an O vacancy with added 2 H near the interface of amorphous ZrO2 on amorphous Al2O3, 0.1 Å into the amorphous Al2O3 from interface 1 | TASK (remark: one site in one model; a metastable level in HSE06; the same calculation in HSE06 missed its lab check) | (+1/0) charge transition level above the a-ZrO2 VBM 2.11 eV